When the (11-20) face of Cd4 Na1 P3 (R-3m, no. 166) (8.6 Å film) is calculated with DFT (r2SCAN), the γ_surf is 0.61 J/m2.

We ran hybrid DFT (HSE06) on the (10-10) face of Ga1 Hf1 Ni1 (P-62m, no. 189) (5.9 Å film) and found that its E_vac − EF is 4.10 eV.